Calculated properties

Hf4ZrSe10, sheet, +2.4% biaxial strain in its plane by r²SCAN => ionization potential 6.17 eV
Ge2SSe, 2D sheet by LDA => ionization potential 4.48 eV
WSe2, sheet, on the lattice of WS2 by GGA-PBE => ionization potential 4.87 eV
LiBiBr4, sheet, -0.5% biaxial strain in its plane by LDA => ionization potential 7.41 eV
BiInSe2Te, sheet, +1% biaxial strain in its plane by GGA-PBE (remark: doubtful) => ionization potential 5.54 eV
Cl6FeSc, 2D sheet, biaxial strain ε∥ = +2% by GGA-PBEsol => ionization potential 7.33 eV
WS2 (tungsten disulphide), 2D sheet, biaxial strain ε∥ = -2% by HSE06 => ionization potential 6.15 eV
SSeSn, 2D sheet, biaxial strain ε∥ = +1.5% by r2SCAN+D3(BJ)-ATM => ionization potential 6.61 eV
As2S3, sheet, on the lattice of As2Se3 by GGA-PBEsol => ionization potential 5.78 eV
In4S2SeTe, 2D sheet, uniaxially strained in-plane by -1%, normal to a shortest lattice vector by GGA-PBEsol (remark: doubtful) => ionization potential 5.86 eV
S2Sb2Sc2SeTe3, 2D sheet by GGA-PBEsol => ionization potential 5.42 eV
Bi2STe2, 2D sheet, uniaxial Δa/a0 = +3.6%, with a the shortest lattice vector by HSE06 => ionization potential 6.00 eV
BiGeSbTe4, 2D sheet by HSE06 (remark: doubtful) => ionization potential 4.85 eV
GaInTe2, 2D sheet by PBEsol+D3 (remark: doubtful) => ionization potential 5.30 eV
SnZrF6, sheet, -0.5% biaxial strain in its plane by GGA-PBE => ionization potential 6.94 eV
GaS (gallium(II) sulfide), 2D sheet, uniaxial Δa/a0 = +1.6% at fixed transverse dimensions, with a the shortest lattice vector by HSE06@PBE => ionization potential 6.72 eV